We ran r2SCAN meta-GGA on a neutral Y vacancy in Y2NiOs3Si4 (space group P-4m2) and found that its change of the net moment by a vacancy is 0.00 μB.
We ran r2SCAN meta-GGA on a neutral Be vacancy defect in CdBeTe2 (space group I-42d) and found that its change of the net moment by a vacancy is 0.00 μB.
We ran r²SCAN+rVV10 on a neutral Be vacancy defect in PdCu2Be6 (space group R-3m) and found that its change of the net moment by a vacancy is 0.00 μB.
We ran r²SCAN+rVV10 on a neutral Ag vacancy defect in Li2Ag8Pb5Mg5S20 (space group I-4) and found that its change of the net moment by a vacancy is 0.00 μB.
When a neutral N vacancy in ScZr3N4 (space group Pm-3m) is calculated with r2SCAN meta-GGA, the change of the net moment by a vacancy is 0.00 μB.
When a neutral Zn vacancy in Zn3HfZr5N9 (space group Cm) is calculated with r2SCAN meta-GGA, the change of the net moment by a vacancy is 0.00 μB.
We ran r2SCAN meta-GGA on a neutral N vacancy defect in CdGa35N36 (space group P3m1) and found that its change of the net moment by a vacancy is -0.78 μB.
When a neutral S vacancy defect in Ba4LaAsS4 (space group I4/m) is calculated with r²SCAN+rVV10, the change of the net moment by a vacancy is 1.01 μB.
We ran DFT (PBEsol) on a neutral Mg vacancy defect in MgIrCu (space group Imma) and found that its change of the net moment by a vacancy is 0.00 μB.
We ran r2SCAN meta-GGA on a neutral S vacancy defect in K12BaY13BiS25 (space group P1) and found that its change of the net moment by a vacancy is 0.00 μB.
When a neutral O vacancy defect in BiIn3(BO3)4 (space group R-3c) is calculated with r2SCAN meta-GGA, the change of the net moment by a vacancy is 0.00 μB.
When a neutral N vacancy in Li2CaZr2N4 (space group R-3m) is calculated with r2SCAN meta-GGA, the change of the net moment by a vacancy is 0.00 μB.